Gd2SnRuO7 in No. 227, random mixed crystal by hybrid DFT (HSE06) -> calculated band-gap energy 2.11 eV
NiAl2O4 in P4122, neutral O vacancy, site 8d at 0.01 0.27 0.74, O-rich by r2SCAN+U -> defect formation enthalpy ΔH_f 6.34 eV
YbCoC2 in No. 38 by DFT (r2SCAN) -> d_NN(C–C) 1.37 Å, nearest-neighbour Co–C distance 1.90 Å, nearest-neighbour Yb–C distance 2.61 Å
MgS2O7 in No. 2, C_O defect, 2i position, fractional coordinates 0.22, 0.52, 0.86 by r2SCAN with HSE06 band edges -> number of unpaired spins in charge state +2 0.00, number of unpaired spins in charge state +1 1, number of unpaired spins in charge state 0 0.00, number of unpaired spins in charge state -1 1, number of unpaired spins in charge state -2 0.00